First-principles data

Rb2SiH5F [I4mm], (100) surface, 5.7 Å film | PBEsol | calculated E_g^dir 2.661 eV